DFT results

Within r²SCAN, Na3AcPu2S6 (C2/m) is found to have a largest on-site spin moment (sphere-integrated) of 4.75 μB.
NiY₄S₃ (P2/c) was studied in r²SCAN, where its ρ × λ (worst axis) equals 51.8 ×10⁻¹⁶ Ω m².
Within r²SCAN, Hg3O2(SO4) (P31) is found to have a Pugh's ductility index (B/G) of 3.70, a compressional wave velocity of 3.06 km s⁻¹, a transverse wave speed c_T of 1.36 km s⁻¹, an average sound velocity of 1.54 km s⁻¹, a Debye temperature θ_D of 187 K and a minimum lattice thermal conductivity of 0.54 W/(m·K).
SnPd₆Mo (P4/mmm) was studied in r²SCAN, where its reflectivity at 450 nm equals 62 %, its reflectivity at 550 nm equals 67 %, its reflectivity at 633 nm equals 64 % and its reflectivity at 650 nm equals 63 %.
HgMgBaCl₆ (P312) was studied in r2SCAN+rVV10, where its m_e* in the ab plane equals 0.86 m_e and its conduction-band effective mass along c equals 0.80 m_e.
Within r²SCAN, Zn₃PdNi₂ (P4/mmm) is found to have a distance between the nearest nickel and zinc atoms of 2.48 Å and a distance between the nearest palladium and zinc atoms of 2.64 Å.
Nb8PdSi2Sb4 (I-42m) was studied in r²SCAN, where its partial DOS of Nb 4d states at E_F per eV and Nb atom equals 0.77, its partial DOS of Pd 4d states at E_F per eV and Pd atom equals 0.20, its partial DOS of Si 3p states at E_F per eV and Si atom equals 0.12, its partial DOS of Sb 5s states at E_F per eV and Sb atom equals 0.016 and its partial DOS of Sb 5p states at E_F per eV and Sb atom equals 0.13.
Within r²SCAN, RhPrC₂ (Amm2) is found to have a mean imaginary part of the interband dielectric function from 800 to 2500 nm of 7.9.
SnTa₃ (P4/mmm) was studied in r²SCAN, where its ρ × λ (worst axis) equals 13.5 ×10⁻¹⁶ Ω m².
Within r²SCAN, TlAgCa (P6̄m2) is found to have a distance between the nearest silver and thallium atoms of 2.84 Å and a distance between the nearest calcium and thallium atoms of 3.36 Å.
C22H16F6O2S2 (P-1) was studied in r2SCAN+rVV10, where its 2p orbital population per C atom (occupied states) equals 2.6, its carbon 2p band centre (filled states only, valence band top at zero) equals -5.54 eV, its 1s orbital population per H atom (occupied states) equals 0.7, its hydrogen 1s band centre (filled states only, valence band top at zero) equals -6.08 eV, its 2p orbital population per O atom (occupied states) equals 4.2 and its oxygen 2p band centre (filled states only, valence band top at zero) equals -4.95 eV.
Within r²SCAN, Ba2Au3Ga4Sb (P-4m2) is found to have a reflectivity at 450 nm of 54 %, a reflectivity at 550 nm of 57 %, a reflectivity at 633 nm of 55 % and a reflectivity at 650 nm of 55 %.
Y4RuAl (C2/c) was studied in r²SCAN, where its interband part of Im ε(ω) at a photon energy of 3 eV equals 12 and its interband part of Im ε(ω) at a photon energy of 5 eV equals 5.9.
Ni₂Cd₂PbO₆ (C2/m) was studied in r2SCAN+U, where its conduction-band effective mass equals 0.26 m_e.
MnCa₂SbO₆ (P2₁/m) was studied in r2SCAN+U shifted to the HSE06 gap, where its refractive index n at 16° from [100] (λ = 589 nm) equals 1.98, its refractive index (589 nm, 20° from c) equals 2.14 and its refractive index for 589 nm light polarised parallel to the b-axis equals 2.23.
Mo₄W₂TaTi₂ (C2/m) was studied in r²SCAN, where its shear elastic modulus equals 88.4 GPa, its elastic modulus (E) equals 235 GPa, its Poisson ratio (ν) equals 0.33, its density ρ equals 11.9 g/cc, its K equals 227 GPa and its universal anisotropy factor A_U equals 0.45.
Al₂Y₅Sb₂ (Cmce) was studied in r2SCAN+rVV10, where its average Bader volume per Y atom equals 18.2 Å^3, its average Bader volume per Al atom equals 34.6 Å^3 and its average Bader volume per Sb atom equals 42.7 Å^3.
CuScTe2 (R3m) was studied in r2SCAN+rVV10, where its Pugh's ductility index (B/G) equals 2.45, its compressional wave velocity equals 4.08 km s⁻¹, its transverse wave speed c_T equals 2.10 km s⁻¹, its average sound velocity equals 2.35 km s⁻¹, its Debye temperature θ_D equals 236 K and its minimum lattice thermal conductivity equals 0.53 W/(m·K).
Within r²SCAN, Al₁₅Ga₄AuLa₅ (I4mm) is found to have a formation energy per atom of -0.52 eV/atom.
La2Pd3InSn4 (P-4m2) was studied in r²SCAN, where its total DOS at the Fermi energy calculated with SOC equals 0.36 per eV per atom.
Within r²SCAN, Al₂Pd₂La (I4/mmm) is found to have a D(E_F) of 0.70 per eV per atom.
PuCCl (C2/m) was studied in r2SCAN+rVV10, where its V/N equals 20.1 Å³/atom.
Within r2SCAN+rVV10, C₁₂H₁₀Cl₂N₂Zn (P1̄) is found to have a distance between the nearest hydrogen and carbon atoms of 1.08 Å, a distance between the nearest nitrogen and carbon atoms of 1.34 Å, a NN C–C separation of 1.35 Å, a distance between the nearest nitrogen and zinc atoms of 2.04 Å and a distance between the nearest zinc and chlorine atoms of 2.23 Å.
Within r²SCAN, K2RhH2F8 (P21/c) is found to have a mean Bader effective charge Q_B of K of 0.92 e, a mean Bader effective charge Q_B of Rh of 2.01 e, a mean Bader effective charge Q_B of H of 0.75 e and a mean Bader effective charge Q_B of F of -0.67 e.
BaH2SiP4O14 (P-1) was studied in r²SCAN, where its shear elastic modulus equals 37.0 GPa, its elastic modulus (E) equals 91.5 GPa, its Poisson ratio (ν) equals 0.24, its density ρ equals 3.32 g/cc, its K equals 51.0 GPa and its universal anisotropy factor A_U equals 1.8.
SnCs₃Br₇ (P4/mbm) was studied in r2SCAN+rVV10, where its mean Bader effective charge Q_B of Cs equals 0.86 e, its mean Bader effective charge Q_B of Sn equals 1.81 e and its mean Bader effective charge Q_B of Br equals -0.63 e.
Within r2SCAN+U+rVV10, VSrCsI₆ (C2) is found to have an electric field gradient V_zz at Cs of -2.84 ×10²¹ V/m², a quadrupole asymmetry parameter for cesium of 0.42, an absolute value of eQV_zz/h at the cesium nucleus of 0.235 MHz, a frequency of the uppermost Cs NQR line of 0.049 MHz, an electric field gradient V_zz at Sr of 2.18 ×10²¹ V/m² and a quadrupole asymmetry parameter for strontium of 0.52.
Within r²SCAN, Cd₄LiF₁₀ (C2/m) is found to have a valence band effective density of states N_v at 300 K of 9.9e+20 per cm³, an energy separation to the next valence band of the same spin of 0.00 eV and an E_VBM − E_VBM(opposite spin) of 0.02 eV.
Within r²SCAN, Ba8Pd3Au2 (Cmmm) is found to have a D(E_F) of 0.62 per eV per atom.
Within r2SCAN+U, Ba2NiRuO6 (P63/mmc) is found to have a 5p orbital population per Ba atom (occupied states) of 5.9, an occupied Ba 5p band center relative to the Fermi level of -10.75 eV, a 3d orbital population per Ni atom (occupied states) of 8.1, an occupied Ni 3d band center relative to the Fermi level of -3.62 eV, a 4d orbital population per Ru atom (occupied states) of 5.6 and an occupied Ru 4d band center relative to the Fermi level of -4.33 eV.
HgCsPO₄ (Pnma) was studied in r²SCAN, where its 2p orbital population per O atom (occupied states) equals 5.1 and its oxygen 2p band centre (filled states only, valence band top at zero) equals -2.58 eV.
Within r²SCAN, ZrZnBi₂O₆ (R3) is found to have an electric field gradient V_zz at Zn of 4.43 ×10²¹ V/m², a quadrupole asymmetry parameter for zinc of 0.00, an absolute value of eQV_zz/h at the zinc nucleus of 13.1 MHz, a frequency of the uppermost Zn NQR line of 3.92 MHz, an electric field gradient V_zz at Zr of 6.98 ×10²¹ V/m² and a quadrupole asymmetry parameter for zirconium of 0.00.